DFT results

Sr3Ga2As4 [C2/c] by DD-RSH-CAM with spin-orbit coupling => calculated excess of the least direct gap over the band gap by DD-RSH-CAM 0.11 eV